Computed values

| Compound | Symmetry | System | Method | Remark | Result |
|---|---|---|---|---|---|
| Al2GaInP4 | I-4 | - | BLYP | - | mean electronic relative permittivity 9.523; long-wavelength refractive index (mean over directions) 3.086 |
| ZrTi2Sr3O9 | P-3m1 | +2.4% biaxial strain in the (0001) plane | r²SCAN+D3(BJ)-ATM | - | mean electronic relative permittivity 5.108; long-wavelength refractive index (mean over directions) 2.260; birefringence (extraordinary less ordinary index) -0.036 |
| WIn6O12 | R-3 | - | EV93 | - | mean electronic relative permittivity 4.862; long-wavelength refractive index (mean over directions) 2.205; birefringence (extraordinary less ordinary index) -0.066 |
| InB4PAs4 | I-4 | - | r2SCAN | - | mean electronic relative permittivity 11.09; long-wavelength refractive index (mean over directions) 3.330 |
| Li4HfPtO6 | C2 | - | r2SCAN | - | mean electronic relative permittivity 4.316; long-wavelength refractive index (mean over directions) 2.078 |
| TlRhNbLi | F-43m | - | PBEsol | doubtful | mean electronic relative permittivity 27.49; long-wavelength refractive index (mean over directions) 5.243 |
| Cu3Rb2KAs2 | R-3m | - | PBEsol | - | mean electronic relative permittivity 7.471; long-wavelength refractive index (mean over directions) 2.733 |
| ZrSn3S8 | R-3m | - | PBEsol | doubtful | mean electronic relative permittivity 8.874; long-wavelength refractive index (mean over directions) 2.979 |
| BiLi2SbTe4 | P2/m | - | PBEsol | doubtful | mean electronic relative permittivity 18.75; long-wavelength refractive index (mean over directions) 4.330 |
| ZrHf3Na2N6 | Cm | - | r2SCAN | - | mean electronic relative permittivity 6.909; long-wavelength refractive index (mean over directions) 2.629 |
| SnCdSiO5 | C2/c | - | AK13 | - | mean electronic relative permittivity 3.209; long-wavelength refractive index (mean over directions) 1.791 |
| ZnKCsO2 | I4mm | - | PBEsol | - | mean electronic relative permittivity 3.094; long-wavelength refractive index (mean over directions) 1.759; birefringence (extraordinary less ordinary index) 0.130 |